DFT results

Within r²SCAN, CoRh4Pt5 in Pmmm is found to have a formation energy from the elements of -0.04 eV/atom.
Within r²SCAN, GaLiO$_4$Pd in Imma is found to have a formation energy from the elements of -1.52 eV/atom.
Within r²SCAN, Pd$_2$SiSr in Cmcm is found to have a formation energy from the elements of -0.75 eV/atom.
Ba2AuAl7 in P-4m2 was studied in r²SCAN, where its formation energy from the elements equals -0.36 eV/atom.
Within r²SCAN, ThPaNi2As2 in P-3m1 is found to have a formation energy from the elements of -1.04 eV/atom.
Within r²SCAN, C$_6$Mn$_2$N$_6$Os in P-31m is found to have a formation energy from the elements of -0.04 eV/atom.
Within r2SCAN+rVV10, Ba$_2$CsPaS$_5$ in Immm is found to have a formation energy from the elements of -2.12 eV/atom.
As$_2$LiNbO$_7$ in P1 was studied in r²SCAN, where its formation energy from the elements equals -1.95 eV/atom.
In experiments on EuF3 (Pnma), the formation enthalpy is -1612 kJ/mol. EuF$_3$ in P-3m1 was studied in r²SCAN, where its formation energy from the elements equals -3.95 eV/atom.
Au$_2$Zr in I4/mmm was studied in r²SCAN, where its formation energy from the elements equals -0.64 eV/atom.
Within r²SCAN, Co$_2$Y$_6$Zn in Immm is found to have a formation energy from the elements of -0.12 eV/atom.
FeCoGaAl in Pmmm was studied in r²SCAN, where its formation energy from the elements equals -0.21 eV/atom.
Within r²SCAN, CoIrSb$_2$Ti$_2$ in Pm is found to have a formation energy from the elements of -0.78 eV/atom.
Within r²SCAN, CHoRh$_3$ in Pm-3m is found to have a formation energy from the elements of -0.60 eV/atom.
SrMgNi in Immm was studied in r²SCAN, where its formation energy from the elements equals 0.01 eV/atom.
GaInNa$_2$O$_4$ in P2/m was studied in r²SCAN, where its formation energy from the elements equals -1.93 eV/atom.
C$_{10}$H$_8$N$_6$ in P2$_1$ was studied in r2SCAN+rVV10, where its formation energy from the elements equals 0.07 eV/atom.
Within r²SCAN, AlCr$_5$Nb$_6$ in Immm is found to have a formation energy from the elements of 0.10 eV/atom.
CrN$_3$Sr in Cmcm was studied in r²SCAN, where its formation energy from the elements equals -0.71 eV/atom.
NaCaPuCl$_6$ in P-31c was studied in r2SCAN+rVV10, where its formation energy from the elements equals -2.49 eV/atom.
Within r²SCAN, BaCs$_3$O$_8$Tc$_2$ in P-3m1 is found to have a formation energy from the elements of -1.99 eV/atom.
Within r2SCAN+rVV10, Na$_3$Pa$_2$Se$_6$Tl in C2/m is found to have a formation energy from the elements of -1.40 eV/atom.
Within r2SCAN+rVV10, MoS$_6$Ta$_2$ in C2/m is found to have a formation energy from the elements of -1.07 eV/atom.
Ti8MoSi2 in C2/m was studied in r²SCAN, where its formation energy from the elements equals -0.30 eV/atom.
Ca5Cu2Ga in I4/mcm was studied in r²SCAN, where its formation energy from the elements equals -0.21 eV/atom.
Within r²SCAN, Co$_4$CuNb in F-43m is found to have a formation energy from the elements of 0.02 eV/atom.
Within r²SCAN, Co$_2$SnY$_5$ in I4/mcm is found to have a formation energy from the elements of -0.31 eV/atom.
Within r²SCAN, Hf$_4$O$_{24}$P$_6$Sr in R-3 is found to have a formation energy from the elements of -3.06 eV/atom.
Within r²SCAN, Ti4PN2 in Cmcm is found to have a formation energy from the elements of -1.60 eV/atom.
Within r²SCAN, AgCaLaSi$_3$ in Fmmm is found to have a formation energy from the elements of -0.60 eV/atom.
Br$_2$CaEuH$_2$ in P4mm was studied in r²SCAN, where its formation energy from the elements equals -1.54 eV/atom.
Ca3Te2 in R-3m was studied in r2SCAN+rVV10, where its formation energy from the elements equals -1.44 eV/atom.